{"formula": "Ru₂SbAs₃", "sg": "#6", "case": "at 600 K", "xc": "r2SCAN meta-GGA", "median free path (heat carriers) [nm]": 23, "median speed (heat carriers) [km/s]": 2.6, "median lifetime (heat carriers) [ps]": 8.9}
{"formula": "CdZn₄Se₄S", "sg": "#44", "case": "at 300 K", "xc": "r2SCAN meta-GGA", "median free path (heat carriers) [nm]": 200, "median speed (heat carriers) [km/s]": 2.3, "median lifetime (heat carriers) [ps]": 79}
{"formula": "BaMg2Sb2", "sg": "I4/mmm", "case": "at 600 K", "xc": "r²SCAN+rVV10", "median free path (heat carriers) [nm]": 2.8, "median speed (heat carriers) [km/s]": 1.9, "median lifetime (heat carriers) [ps]": 1.9}
{"formula": "Sr2MnN3", "sg": "Cmce", "case": "at 300 K", "xc": "r2SCAN meta-GGA", "median free path (heat carriers) [nm]": 31, "median speed (heat carriers) [km/s]": 2.9, "median lifetime (heat carriers) [ps]": 8.2}